1. interstitial O near the interfaces of SiO$_{2}$ on 4H-SiC(0001) and (000-1), 0.7 Å into the amorphous SiO2 from interface 1, the Si face, (0001), of 4H-SiC against SiO2, bonded to 1 C + 1 Si at charge +2, bonded to 1 Si at charge -2: HSE06 (remark: one site in one model; one charge is only metastable; this method missed its lab check) transition level above valence band of amorphous SiO2 (0/-2) 5.81 eV, transition level below conduction band of amorphous SiO2 (0/-2) 1.66 eV, transition level above valence band of 4H-SiC (-1/-2) 3.28 eV, transition level below conduction band of 4H-SiC (-1/-2) -0.14 eV, transition level above valence band of amorphous SiO2 (-1/-2) 5.49 eV, transition level below conduction band of amorphous SiO2 (-1/-2) 1.98 eV